Simulation summary

With r2SCAN, we obtain for Sr$_{2}$AuSn (P4/mmm, #123) a shear modulus of 23.1 GPa, a Young's modulus of 58.0 GPa, a Poisson ratio (ν) of 0.26, a mass density of 6.76 g/cm³, a bulk modulus of 39.6 GPa and a universal anisotropy factor A$_{U}$ of 0.07.
With r2SCAN, we obtain for Ru$_{3}$Se$_{8}$ (R$\bar{3}$, #148) an average Bader volume of Ru of 15.4 Å^3 and an average Bader volume of Se of 21.4 Å^3.